DFT results

When substitutional copper in diamond cubic silicon (charge -2, spin 1/2, about Cs symmetry, nucleus: Si with 4 Si at 2.36 to 2.37 Å, 2.37 Å from the atom with the most spin, mean of 2 alike) is calculated with HSE06, the Voronoi atomic spin population ρ is 0.029 electrons, the s-projected spin magnetization within the atom's PAW sphere is 0.002 electrons, the net p-electron spin within the atom's projector augmented-wave sphere is 0.005 electrons and the d-orbital spin population in the atom's PAW sphere is 0.003 electrons.
When rutile TiO<sub>2</sub> with 1 Mg_Ti and 1 V_O per 8-f.u. cell ((101) epilayer commensurately strained on MoO<sub>2</sub>, most stable atomic arrangement identified, sp. gr. P1) is calculated with DD-PBE0 on r2SCAN+rVV10 geometries (remark: not checked against measurements; for one orientation of the dopants), the calculated band-gap energy is 3.8 eV.
When Ce-doped polar orthorhombic Hf<sub>0.25</sub>Zr<sub>0.75</sub>O<sub>2</sub> (Pca2₁) with Ce on 6.25% of cation sites (cell and ions relaxed to zero stress, single Zr<sub>23</sub>Hf<sub>7</sub>Ce<sub>2</sub>O<sub>64</sub> SQS cell) is calculated with r2SCAN (remark: not checked against measurements), the B<sub>H</sub> is 206 GPa and the Hill average of the shear modulus, μ<sub>H</sub> is 104 GPa.
We ran r2SCAN on Ga on In's site next to interstitial O in bixbyite In2O3 in Ia-3 (charge 0, on the In site with 6 O at 2.13 to 2.23 Å) and found that its atoms-in-molecules (AIM) charge of one oxygen atom 1.0 Å from the defect's center is -0.69 e, its mean net Bader charge of 2 oxygen atoms located 2.1 Å from the center of the defect (algebraically lower of 2 site types there) is -1.29 e, its net Bader charge of one oxygen atom located 2.1 Å from the center of the defect, for the higher-valued of 2 kinds of site there is -0.74 e, its atoms-in-molecules (AIM) charge of one oxygen atom 2.3 Å from the defect's center is -1.28 e, its atoms-in-molecules (AIM) charge of one oxygen atom 2.4 Å from the defect's center is -1.29 e and its atoms-in-molecules (AIM) charge of one oxygen atom 2.9 Å from the defect's center is -1.29 e.